Computed values

Q: What does LDA on r2SCAN+rVV10 geometries give for an unsupported 6-cation-layer Hf0.5Zr0.5O2 (001) slab cleaved from the monoclinic P21/c phase (Hf and Zr in alternate planes, 2×1 cell, bare, doped with 1 Ti for Hf per 53 Å² cell, dopants in the middle layers) (remark: not checked against measurements)?
A: The E_sol vs. TiO2 (rutile, consumed) and HfO2 (monoclinic, released) is 0.302 eV per Ti.